{"compound": "amorphous form of Ga2O3", "system": "Ga atom (bonded to 4 O; 3.86 Å from the defect) at an O vacancy holding one H (charge +1; as H on metal; the missing O was bonded to 3 Ga; nearest metals Ga at 1.9 Å, Ga at 2.2 Å, Ga at 2.2 Å, Ga at 3.2 Å and Ga at 3.4 Å)", "method": "r²SCAN", "remark": "such values missed their lab check; a learned potential made the glass", "C_Q (e²qQ/h) of ⁷¹Ga [MHz]": -31.3, "electric-field-gradient (EFG) asymmetry η": 0.12}
{"compound": "a-InGaO (In:Ga = 1:5)", "system": "Ga atom (neighbours O at 1.84, 1.93, 1.96 and 1.98 Å; H at 1.71 Å; nearest metal Ga at 2.66 Å; 1.71 Å from the defect) at interstitial H (charge -1; as H on metal; nearest metals Ga at 1.7 Å, Ga at 1.8 Å, Ga at 2.7 Å, Ga at 3.2 Å and Ga at 3.2 Å)", "method": "r²SCAN", "remark": "such values missed their lab check; a learned potential made the glass; usually not the lowest form at this charge", "C_Q (e²qQ/h) of ⁷¹Ga [MHz]": -25.1, "electric-field-gradient (EFG) asymmetry η": 0.89}
{"compound": "amorphous Ga-Zn oxide (Ga:Zn = 5:1)", "system": "Ga atom (bonded to 5 O; 3.78 Å from the defect) at an O vacancy with one H 2.2 Å away (charge -1; as H on metal; the missing O was bonded to 2 Ga and 1 Zn; the metals nearest to the vacant site are Ga at 1.6 Å, Ga at 1.7 Å, Zn at 2.4 Å, Ga at 3.0 Å and Ga at 3.1 Å)", "method": "HSE06 on r2SCAN geometries", "remark": "such values missed their lab check; a learned potential made the glass; metals trap two of the electrons", "C_Q (e²qQ/h) of ⁷¹Ga [MHz]": 17.1}
{"compound": "a-GaZnO (Ga:Zn = 2:1)", "system": "Ga atom (bonded to 4 O at 1.82 to 1.86 Å) (the 2nd highest in coupling of 4 such), sample 8, generated by quenching, no defect introduced", "method": "LAK on r2SCAN geometries", "remark": "such values missed their lab check; a learned potential made the glass", "C_Q (e²qQ/h) of ⁷¹Ga [MHz]": 12.6}
{"compound": "a-InGaO (In:Ga = 1:2)", "system": "Ga atom (bonded to 4 O; 3.25 Å from the defect) at interstitial H (charge -1; as a hydroxyl; nearest metals Ga at 2.5 Å, In at 2.7 Å, Ga at 3.1 Å, In at 3.2 Å and Ga at 3.2 Å)", "method": "LAK on r2SCAN geometries", "remark": "such values missed their lab check; a learned potential made the glass; the structure isn't a minimum in HSE06; metals trap two of the electrons, and in HSE06 such forms are almost never as stable as charge +1; includes a lasting rearrangement of the glass; the sign means little, as η is near 1", "C_Q (e²qQ/h) of ⁷¹Ga [MHz]": -12.6}
{"compound": "amorphous In-Ga-Zn oxide (In:Ga:Zn = 1:4:1)", "system": "Ga atom (bonded to 4 O; 3.98 Å from the defect) at interstitial H (charge +1; as a hydroxyl; nearest metals Zn at 2.4 Å, Ga at 2.6 Å, In at 2.7 Å, Ga at 2.9 Å and Ga at 3.3 Å)", "method": "HSE06 on r2SCAN geometries", "remark": "such values missed their lab check; a learned potential made the glass", "C_Q (e²qQ/h) of ⁷¹Ga [MHz]": -12.9}
{"compound": "a-GaZnO (Ga:Zn = 1:1)", "system": "Ga atom (bonded to 4 O; 3.84 Å from the defect) at an O vacancy (charge +2; the missing O was bonded to 2 Ga and 1 Zn; nearest metals Zn at 2.5 Å, Ga at 2.9 Å, Ga at 2.9 Å, Zn at 2.9 Å and Ga at 3.1 Å)", "method": "r²SCAN", "remark": "such values missed their lab check; a learned potential made the glass; includes a lasting rearrangement of the glass", "C_Q (e²qQ/h) of ⁷¹Ga [MHz]": -18.2, "electric-field-gradient (EFG) asymmetry η": 0.82}
{"compound": "amorphous In-Ga-Zn oxide (In:Ga:Zn = 3:2:1)", "system": "Ga atom (bonded to 5 O at 1.88 to 2.11 Å), defect-free, quenched sample 3", "method": "LAK on r2SCAN geometries", "remark": "such values missed their lab check; a learned potential made the glass", "C_Q (e²qQ/h) of ⁷¹Ga [MHz]": 4.8}